Formula  System  Theory  Remark  Result
substitutional Mn at a site 3.8 Å below the Ir(100) surface  -  rev-vdW-DF2  this method missed its lab check on pure metals; the real surface reconstructs, unlike this one  energy of substituting a free manganese atom for iridium, with the removed atom going to solid iridium -4.37 eV
As in place of one Al atom 2.1 Å below the Al/Ru-terminated RuAl(110) surface  -  rev-vdW-DF2  this method missed its lab check on pure metals  substitutional impurity formation energy (μ_As set by gaseous AsH₃ minus 3/2 H₂, μ_Al by bulk solid Al) -0.18 eV; E_seg (vs. equivalent site 4.2 Å deep, negative when this site is preferred) 0.03 eV
Ti in place of one Rh atom 2.2 Å below the stepped Rh(211) surface  -  RPBE on rescaled rev-vdW-DF2 geometries  the same calculation in rev-vdW-DF2 missed its lab check on pure metals  formation energy of substitutional Ti on the Rh site (referenced to the elemental solids) -2.65 eV; E_seg (vs. equivalent site 4.5 Å deep, negative when this site is preferred) -0.47 eV
substitutional Hf at a site 4.6 Å below the Ru(101̄0) surface  -  r2SCAN+rVV10 on rescaled rev-vdW-DF2 geometries  the same calculation in rev-vdW-DF2 missed its lab check on pure metals  formation energy of substitutional Hf on the Ru site (referenced to the elemental solids) -0.78 eV
one bromine atom incorporated on the cobalt sublattice of CoAl at 0.2 Å below the Al/Co-terminated (110) face  off-site relaxation of Br  r2SCAN+rVV10 on rescaled rev-vdW-DF2 geometries  the same calculation in rev-vdW-DF2 missed its lab check on pure metals; the slab may have a lower magnetic state  formation energy of substitutional Br on the Co site, with μ_Br from gas-phase HBr − ½ H₂ and μ_Co from ferromagnetic bulk Co -1.45 eV; E_seg (vs. equivalent site 4.1 Å deep, negative when this site is preferred) -7.72 eV
Ta in place of one Cu atom 3.6 Å below the Cu(100) surface  -  BEEF-vdW on rescaled rev-vdW-DF2 geometries  the same calculation in rev-vdW-DF2 missed its lab check on pure metals  formation energy of substitutional Ta on the Cu site (referenced to the elemental solids) 1.26 eV; E_seg (vs. equivalent site 5.4 Å deep, negative when this site is preferred) 0.09 eV
Nb_Al in Al₃Sc(111) (top surface layer, Al/Sc-terminated)  -  r2SCAN+rVV10 on rescaled rev-vdW-DF2 geometries  the same calculation in rev-vdW-DF2 missed its lab check on pure metals  formation energy of substitutional Nb on the Al site (referenced to the elemental solids) 1.56 eV; E_seg (vs. equivalent site 4.9 Å deep, negative when this site is preferred) 0.34 eV
As substituting for one Co atom 1.9 Å beneath the (0001) surface of ferromagnetic Co  -  rev-vdW-DF2  this method missed its lab check on pure metals  substitutional formation energy E_f (μ_As from gaseous AsH₃ minus 3/2 H₂, μ_Co from ferromagnetic solid Co) -0.56 eV; E_seg (vs. equivalent site 4.0 Å deep, negative when this site is preferred) 0.24 eV
Ge in place of one Ni atom 4.0 Å below the Ni/Si-terminated NiSi(111) surface  axes b < a < c  rev-vdW-DF2  this method missed its lab check on pure metals  substitution energy ΔE_sub (Ge source: solid Ge, Ni sink: bulk ferromagnetic Ni) 2.95 eV
B_Ti in C49-TiSi₂(021) (Si termination, site depth 4.5 Å)  axes a < c < b, B relaxes off the site  RPBE on rescaled rev-vdW-DF2 geometries  the same calculation in rev-vdW-DF2 missed its lab check on pure metals; the real surface would probably be partly covered by its own adatoms; a host atom moved far off its site  substitutional impurity formation energy (μ_B set by gaseous BH₃ minus 3/2 H₂, μ_Ti by bulk solid Ti) 3.18 eV
Ge in place of one Al atom 2.2 Å below the Al/Ir-terminated IrAl(110) surface  -  BEEF-vdW on rescaled rev-vdW-DF2 geometries  the same calculation in rev-vdW-DF2 missed its lab check on pure metals  formation energy of substitutional Ge on the Al site (referenced to the elemental solids) 1.77 eV; E_seg (vs. equivalent site 4.4 Å deep, negative when this site is preferred) -0.37 eV
one P atom replacing one Si atom 5.3 Å under the Si-terminated (021) face of ZrSi₂  axes c < a < b  rev-vdW-DF2  this method missed its lab check on pure metals  substitutional impurity formation energy (μ_P set by gaseous PH₃ minus 3/2 H₂, μ_Si by bulk solid Si) -0.62 eV